DFT results

DFT (PBEsol) predicts that Ti2CuAl [Cmmm, #65] has a bulk modulus of 130 GPa.